DFT results

[PET-OMat-S (machine-learned potential)] Mo3NbN4 (P-6m2, hexagonal): volume per atom = 10 A^3/atom